Computed values

Task: estimate the r2SCAN result for YZrCo2 (space group P4/mmm).
Answer: relative change in magnetic moment per unit volumetric strain, (dM/M)/(dV/V) 1.25 and bulk modulus (K) 100 GPa

Task: estimate the r2SCAN result for europium dicarbide (space group I4/mmm).
Answer: relative change in magnetic moment per unit volumetric strain, (dM/M)/(dV/V) 0.08 and bulk modulus (K) 56.3 GPa

Q: What does r2SCAN give for B19 VPt?
A: The relative change in magnetic moment per unit volumetric strain, (dM/M)/(dV/V) is 2.22 and the bulk modulus (K) is 221 GPa.

Q: What does r2SCAN give for LuMn4Al8 (space group I4/mmm)?
A: The relative change in magnetic moment per unit volumetric strain, (dM/M)/(dV/V) is 1.52 and the bulk modulus (K) is 97.5 GPa.

Task: estimate the r2SCAN result for Ni7ZnSb2 (space group I4/mmm).
Answer: relative change in magnetic moment per unit volumetric strain, (dM/M)/(dV/V) 3.00 and bulk modulus (K) 151 GPa

Q: What does r2SCAN give for Ti4Nb3 (space group P21/m)?
A: The relative change in magnetic moment per unit volumetric strain, (dM/M)/(dV/V) is 3.79 and the bulk modulus (K) is 125 GPa.

Task: estimate the r2SCAN result for Sc2AuAl3 (space group R-3m).
Answer: relative change in magnetic moment per unit volumetric strain, (dM/M)/(dV/V) 0.53 and bulk modulus (K) 107 GPa

Q: What does r2SCAN+rVV10 give for Cr2AsTe6 (space group P-31m)?
A: The relative change in magnetic moment per unit volumetric strain, (dM/M)/(dV/V) is 0.78 and the bulk modulus (K) is 48.3 GPa.